DFT results

At the r²SCAN+rVV10 with HSE06 band edges level, the potassium telluride (110) (Fm-3m)/RbErS2(10-14) (R-3m) interface (remark: 4f levels left out) shows a valence offset (film less substrate) of 0.448 eV and a conduction offset (film less substrate) of 0.0672 eV.
According to r²SCAN+rVV10 with HSE06 band edges, the lutetium pyrosilicate (110) (C2/m)/silicon(111) (Fd-3m) interface has a valence offset (film less substrate) of -4.53 eV and a conduction offset (film less substrate) of 1.08 eV.
At the r²SCAN+rVV10 with HSE06 band edges level, P-3m1 CaCd2P2(0001) on P63/mmc WSe2(0001) shows a valence offset (film less substrate) of 0.780 eV and a conduction offset (film less substrate) of 0.983 eV.
According to r²SCAN+rVV10 with HSE06 band edges, the cadmium selenide (110) (F-43m)/Pb2OClF(001) (Cmme) interface has a valence offset (film less substrate) of 1.49 eV and a conduction offset (film less substrate) of -0.460 eV.
According to r²SCAN+rVV10 with HSE06 band edges, I41/a CaWO4(001) on Fm-3m PrN(100) (remark: 4f levels left out) has a valence offset (film less substrate) of -4.95 eV and a conduction offset (film less substrate) of 0.209 eV.
According to r²SCAN+rVV10 with HSE06 band edges, the ScAlN2(010) (Pmc2_1) [wurtzite (10-10)]/bismuth vanadate (010) (C2/c) interface has a valence offset (film less substrate) of 0.765 eV and a conduction offset (film less substrate) of 1.84 eV.
At the r²SCAN+rVV10 with HSE06 band edges level, the barium molybdate (001) (I4_1/a)/silicon disulfide (010) (Ibam) interface shows a valence offset (film less substrate) of -0.930 eV and a conduction offset (film less substrate) of 0.719 eV.
According to r²SCAN+rVV10 with HSE06 band edges, the potassium tetrachloroplatinate (201) (P4/mmm)/indium phosphide (110) (F-43m) interface has a valence offset (film less substrate) of -1.74 eV and a conduction offset (film less substrate) of -0.0552 eV.